formula; system; theory; remark; Ek(slab) after 48.9 fs [eV]; Ek(slab) after 66.6 fs [eV]; Ek(slab) after 148 fs [eV]; Ek(slab) after 268.8 fs [eV]; Ek(slab) after 322.9 fs [eV]; Ek(slab) after 395.4 fs [eV]
Si(100)-2×1 fully covered by H-Si-Si-H dimers; one impact of a neutral 25 eV Kr atom, normal incidence, aim point 0.1 Å from the highest-lying Si, line–atom distances 0.58 Å (H, 1.4 Å above top) and 0.10 Å (Si, at top), 0 K slab, depth = distance below the highest host atom, negative when above; r²SCAN molecular dynamics; one trajectory, not a mean; 6.95; 12.81; 3.30; 6.14; 5.18; 4.38